| compound | space group | system | method | remark | minimum Si–Si distance at maximum stress among atoms that are neighbors in the unstrained crystal [angstrom] | largest separation of initially neighboring silicon atoms at the highest stress reached [angstrom] | smallest vanadium–silicon separation at maximum stress between atoms that were neighbours at zero strain [angstrom] | longest V-Si distance at maximum stress among pairs that are neighbours in the undeformed lattice [angstrom] |
|---|---|---|---|---|---|---|---|---|
| VSi2 | P6222 | C40 crystal, stretched in the [0001] direction, cell otherwise free to relax | r²SCAN | run without spin, though a magnetic state lies lower at the highest stress | 2.52 | 2.83 | 2.54 | 2.84 |